First-principles data

Within PBEsol, beta-Ga2Se3 (Cc) (-0.75% biaxial strain in the (001) plane) is found to have a longest distance from Se to its first shell of neighbours of 2.468 Å and a strain normal to the (001) plane of 0.236 %. Within r2SCAN, orthorhombic Th3Tl5 (Cmcm) is found to have a lattice constant a of 10.36 Å, a lattice constant b of 8.404 Å, a lattice constant c of 10.47 Å, a density of 12.52 g/cm³, a mean distance to the nearest neighbour of 3.166 Å and a shortest distance from Th to its first shell of neighbours of 3.151 Å.